First-principles data

The reaction P=O + HCl → P(Cl)-OH of one molecule with one P=O bond in phosphosilicate glass with one P to eight Si (modelled as Si32P4O74) (at one 1.45 Å bond picked for a low transition state, with the attacked P bonded to 4 O, and the double bond's O to 1 P, before the molecule comes) was studied in r²SCAN+rVV10 (remark: the glass is a bond-switching model), where its atoms-in-molecules (AIM) charge on the P undergoing attack equals 3.78 e and its Bader charge on the O atom of the double bond equals -1.47 e.